Calculated properties

At the rev-vdW-DF2//r²SCAN+rVV10 level, the etch step (*Si)GeCl3 + HCl(g) → *SiH + GeCl4(g) (HCl breaking the last Ge-Si back bond) on Si(111) with a single hydrogen atom chemisorbed on each first-layer silicon atom (supercell cross-section 1.15 nm²) (remark: not checked against measurements) shows an energy change on adsorption of the intact reactant (negative if bound) of -0.24 eV, an energy of reaction for infinitely separated reactants and products of 0.31 eV, a reaction energy from separated reactants to adsorbed products of -0.01 eV and a desorption energy of the gas-phase product of 0.31 eV.
At the r²SCAN+rVV10 level, the etch step (*O)2SiF2 + FNO(g) → (*O)SiF3 + *ONO (FNO breaking the Si-O back bond) on α-quartz SiO<sub>2</sub>(0001) with 9.7 × 10¹⁴ F atoms/cm² (supercell cross-section 1.44 nm²) (remark: not checked against measurements) shows an energy change on adsorption of the intact reactant (negative if bound) of -0.24 eV and a product energy relative to the separated reactants of 0.13 eV.